Calculated properties

YCuSi2 (#63) by r2SCAN -> computed Eg 0.0 eV
Ba2Sr2As2O (#139) by HSE06 -> computed Eg 1.2 eV
Cu3InTe4 (#115) by HSE06 -> computed Eg 0.0 eV
AgGeSiP3 (#9) by r2SCAN+rVV10 -> computed Eg 0.1 eV
TaSbO5 (#15) by r2SCAN+rVV10 -> computed Eg 3.3 eV
Bi2OTe2 (#129) by HSE06+D3 -> computed Eg 0.8 eV
LiAlTe2 (#122) by HSE06+D3 -> computed Eg 2.9 eV
ZrW4O12 (#139) by r2SCAN+rVV10 -> computed Eg 0.0 eV